HSE03 gives the (100) surface of GdCu2Ge2 (I4/mmm) (8.1 Å film) a net magnetization of 1.5 Bohr magnetons per atom.
r2SCAN-L predicts that the neutral Zn self-interstitial in KZnB3O6 (P-1) (vs. pure elements, 44 atoms/cell) (remark: doubtful: it includes the strain energy of another functional's geometry) has an E_f of 2.1 eV.
SevenNet-0 (machine-learned potential) gives neutral Ni on the Co site in Co2Pt6Ni (Fmmm) (vs. pure elements, 27 atoms/cell) an E_f of 0.0 eV.
r2SCAN gives MgNiP (P4/nmm) an enthalpy of formation of -0.6 eV atom⁻¹.
r2SCAN+D4 predicts that neutral Na on the Ag site in NaAgIn2Te4 (I-4) (vs. pure elements, 32 atoms/cell) (remark: doubtful: it includes the strain energy of another functional's geometry) has an E_f of -1.6 eV.
optB88-vdW gives a neutral Ga vacancy (4-fold site) in SrRu2IrGa4 (R-3m) (32-atom simulation cell) a D(E) averaged from about 0.4 eV below to about 0.4 eV above E_F of 0.597 states/eV per atom.
r2SCAN predicts that La4Pd2Ag5 (100) (P2/m) (d_slab = 22.1 Å) has an E_vac − E_F of 3.4 eV.
HSE06 gives the (100) surface of CaPdGa2Ge (I4mm) (8.2 Å film) an E_vac − E_F of 3.9 eV.
PBEsol predicts that a Sn dopant on a Sb site in CrSbSe3 (Pnma) (sublattice concentration 1/8) has a total spin moment per cell of 23 μ_B and a maximum atom-resolved spin moment of 2.848 μ_B.
HSE06 predicts that TaNbVO6 (Cm) has a mean interatomic distance between tantalum and its 6 nearest neighbouring atoms of 2.012 angstrom and a mean interatomic distance between niobium and its 6 nearest neighbouring atoms of 2.014 angstrom.
PBEsol predicts that K2S3 (100) (Cmc2_1) (d_slab = 10.8 Å) has an ionization potential (IP) of 4.8 eV.
PBEsol predicts that a Sn dopant on a Ga site in Mn2ZnGa (P4/mmm) (sublattice concentration 1/8) has a D(E) averaged from about 0.4 eV below to about 0.4 eV above E_F of 0.570 states/eV per atom, a spin polarisation near the Fermi level of -29.03 %, a total spin moment per cell of 41.52 μ_B and a maximum atom-resolved spin moment of 2.654 μ_B.
revTPSS predicts that MgSn4Te5 (R-3m) (remark: doubtful: it includes the strain energy of another functional's geometry) has an enthalpy of formation of -0.4 eV atom⁻¹.
PBEsol gives Pt2NiSi4 (R-3m) a bulk modulus K of 177 GPa.
TM predicts that B2 BeCu (110) (d_slab = 15.1 Å) (remark: doubtful: the cell isn't fully relaxed) has a computed bandgap of 0.0 eV.
PBEsol gives a neutral Fe interstitial in Fe5Sb4 (I4/m) (27-atom cell) a D(E) averaged from about 0.4 eV below to about 0.4 eV above E_F of 0.879 states/eV per atom, a spin polarisation near the Fermi level of -25.06 %, a total spin moment per cell of 23.95 μ_B and a maximum atom-resolved spin moment of 2.281 μ_B.